Calculated properties

## TaMo2 (space group No. 227)
DFT (r2SCAN) results
bulk resistivity at room temperature: 76 μΩ cm

## CaLuZn (space group I4mm)
DFT (r2SCAN) results
bulk resistivity at room temperature: 34 μΩ cm

## Co2AgSi2 (space group No. 127), on the lattice of Co2CuSi2
DFT (r2SCAN) results
bulk resistivity at room temperature: 10 μΩ cm

## Ti3Ta3C4Si2 (space group No. 156)
DFT-PBEsol results
bulk resistivity at room temperature: 27 μΩ cm

## Y3Ir2Zn (space group No. 123)
DFT (r2SCAN) results
remark: doubtful: the k-mesh, or the interpolation on it, may be too coarse
bulk resistivity at room temperature: 16 μΩ cm

## TiMoPtAl (space group No. 47)
DFT (r2SCAN) results
bulk resistivity at room temperature: 39 μΩ cm

## Zr2InZn (space group No. 123)
DFT-PBEsol results
bulk resistivity at room temperature: 32 μΩ cm

## In (space group No. 139), +3% biaxial strain in the (100) plane
DFT-PBEsol results
bulk resistivity at room temperature: 11 μΩ cm
expt.: unstrained In (I4/mmm): resistivity 8.33 μΩ cm (273 K, printed as conductivity)

## La2ZnIn3 (space group No. 8)
DFT-PBEsol results
bulk resistivity at room temperature: 142 μΩ cm

## anti-CdI2-type W2C
DFT-PBEsol results
bulk resistivity at room temperature: 14 μΩ cm
expt.: W2C (Fe2N type, P63/mmc): resistivity 81 μΩ cm

## CoGa2 (space group No. 123), +2% biaxial strain in the (110) plane
DFT (r2SCAN) results
bulk resistivity at room temperature: 10 μΩ cm

## ZnAg (space group No. 164)
DFT-PBEsol results
bulk resistivity at room temperature: 5 μΩ cm
expt.: ZnAg (phase not stated): resistivity 6.2 μΩ cm (298 K)

## Hf4Al3 (space group P6/mmm)
DFT (r2SCAN) results
remark: doubtful: two programs disagree under PBEsol
bulk resistivity at room temperature: 21 μΩ cm

## PtAg5 (space group No. 123)
DFT (r2SCAN) results
bulk resistivity at room temperature: 3 μΩ cm

## LaAg2Al3 (space group No. 191)
DFT (r2SCAN) results
bulk resistivity at room temperature: 17 μΩ cm

## Zr2AgIn (space group No. 25)
DFT-PBEsol results
bulk resistivity at room temperature: 46 μΩ cm

## Ta2W3Ge (space group No. 166)
DFT (r2SCAN) results
bulk resistivity at room temperature: 20 μΩ cm

## LaNi2Si (space group No. 166)
DFT-PBEsol results
bulk resistivity at room temperature: 18 μΩ cm

## Ti4GaAlN2 (space group No. 187)
DFT (r2SCAN) results
bulk resistivity at room temperature: 23 μΩ cm

## NiRh2Ga3 (space group P4/mmm)
DFT (r2SCAN) results
bulk resistivity at room temperature: 24 μΩ cm

## Mg2La2Sb2N (space group No. 139)
DFT-PBEsol results
bulk resistivity at room temperature: 24 μΩ cm

## YHfSb (space group No. 129)
DFT (r2SCAN) results
bulk resistivity at room temperature: 38 μΩ cm

## Pt2B (space group No. 58)
DFT-PBEsol results
bulk resistivity at room temperature: 13 μΩ cm

## Ti2CSi (space group No. 26)
DFT-PBEsol results
remark: doubtful
bulk resistivity at room temperature: 29 μΩ cm

## BaSrCuGa (space group R3m)
DFT (r2SCAN) results
remark: doubtful
bulk resistivity at room temperature: 92 μΩ cm

## ZrAg5 (space group P-62m)
DFT-PBEsol results
bulk resistivity at room temperature: 21 μΩ cm

## ScZrRuCu (space group No. 216), on the lattice of ScZrRuIr
DFT (r2SCAN) results
bulk resistivity at room temperature: 19 μΩ cm

## In3P2As (space group No. 164), +0.5% uniaxial strain along [0001]
DFT (r2SCAN) results
bulk resistivity at room temperature: 46 μΩ cm

## TaV2CN2 (space group No. 8)
DFT (r2SCAN) results
bulk resistivity at room temperature: 47 μΩ cm

## YTa3Al8 (space group No. 160)
DFT (r2SCAN) results
bulk resistivity at room temperature: 52 μΩ cm

## CaLaSe2 (space group No. 123)
DFT (r2SCAN) results
bulk resistivity at room temperature: 18 μΩ cm

## AlSc2In (space group Pmmm)
DFT (r2SCAN) results
remark: doubtful
bulk resistivity at room temperature: 26 μΩ cm